Computed values

Within r2SCAN+rVV10, Ge(110) terminated with 1 ML H (one per top Ge atom) and loaded with 0.7 HCl/nm² (1.36 nm² cell) (remark: a rebuilt layer, which a real surface needn't reach; this method missed its lab check on level shifts) is found to have an energy of the highest occupied electronic state in the slab's upper half, with the vacuum level at zero of -4.71 eV and a CBM of the slab's upper half vs. vacuum of -3.67 eV.
Within r2SCAN+rVV10, the band of the scissor of NH2 bonded to Si (3 modes per cell) at the reacting site before the step N-H* + RuCp2 → N-Ru(C5H5)* + CpH on β-Si3N4(0001) with 6.0 NH2 and 6.0 NH per nm² (1.5 nm² cell) (remark: such values missed their lab check in r2SCAN+rVV10) is found to have a lowest harmonic frequency in the band of 1525 cm^-1, an upper end of the band's harmonic frequency range of 1532 cm^-1, a harmonic frequency ω seen with the IR field perpendicular to the surface plane of 1532 cm^-1 and a harmonic IR band position for light polarized parallel to the surface of 1525 cm^-1.
Within HSE06 + one-dimensional multiphonon theory, the complex formed by an In dopant on a Hf site and interstitial H in monoclinic hafnium oxide (net spin 1 μB at charge -1 and 0 μB at charge -2, in a metastable form at charge -2) (remark: one charge is never the lowest (negative U); a lower electronic state was found; the pair isn't bound at some charges; one charge would lose its carrier to a band; such values missed their lab check badly, and real capture can be far faster) is found to have an electron-capture cross section of the -1 charge state at 300 K, direct multiphonon process of 1.6e-19 cm², an electron-capture cross section of the -1 charge state at 150 K, direct multiphonon process of 3e-22 cm², an electron-capture cross section of the -1 charge state at 450 K, direct multiphonon process of 2.3e-18 cm², a C$_{n}$ (300 K, direct multiphonon capture, defect charge q = -1 before capture) of 1.5e-12 cm³/s and a local Arrhenius activation energy of the electron-capture cross-section σ$_{n}$ at about 300 K, trap charge -1 before capture of 0.19 eV.
TiI adsorbed on the Al(CH$_{3}$)-precovered Al-terminated Al$_{3}$Ti(110) surface (5.7 Al(CH$_{3}$)/nm²) (1.4 nm² cell) was studied in r2SCAN+rVV10//rev-vdW-DF2 (remark: the same calculation in rev-vdW-DF2 missed its lab check on clean surfaces; the layer rearranges into a lower form than its reference; the search may have missed a lower arrangement of the layer), where its formation energy, ΔE$_{form}$, using solid Ti, HI gas and H$_{2}$ gas as references equals -2.22 eV and its adsorption energy difference from the bare surface (positive if weaker) equals -0.28 eV.